First-principles data

Task: estimate the rigid-ion Morse (force field) result for TiSnO4 [I-4m2].
Answer: volume 12 Å³/atom

Task: estimate the HSE06@PBE result for the (11-20) face of trigonal Al3GaN4 [#156] (4.7 Å slab).
Answer: electron affinity (EA) 3.2 eV

Task: estimate the r2SCAN result for the (10-10) face of rhombohedral AlCo [#166] (5.4 Å slab).
Answer: calculated band gap 0.0 eV
Experimentally, bulk AlCo (Pm-3m) has a band gap of 0 eV (metallic, no gap).

Task: estimate the SevenNet-l3i5 (machine-learned potential) result for the (101) face of tetragonal BCo2 [#140] (4.8 Å slab).
Answer: surface energy γ 2.6 J m⁻²

Task: estimate the r2SCAN result for monoclinic I4S3Sb4Se [#6] (remark: doubtful: it includes the strain energy of another functional's geometry).
Answer: mixing enthalpy with respect to P21/m SbSI and P21/m SbSeI 1.140 meV per atom

Task: estimate the LDA result for the (110) face of tetragonal InN5Sc2Y2 [#139] (4.7 Å slab) (remark: doubtful: it includes the strain energy of another functional's geometry).
Answer: surface energy γ 1.2 J m⁻²

Task: estimate the PBE result for the (100) face of tetragonal Al4Sr [#139] (6.7 Å slab).
Answer: average distance from each atom to its closest neighbor 2.830 Å, slab thickness between the outermost nuclei 4.783 Å and minimum atomic pair distance r_min 2.646 Å

Q: What does r2SCAN+rVV10 give for Cd at the In position (Cd_In) (site 1 of 3) in monoclinic AlGa2In3N6 [#8] (1 out of 9)?
A: The total magnetization of the cell is 1 Bohr magnetons and the maximum spin magnetic moment on a single atom is 0.185 Bohr magnetons.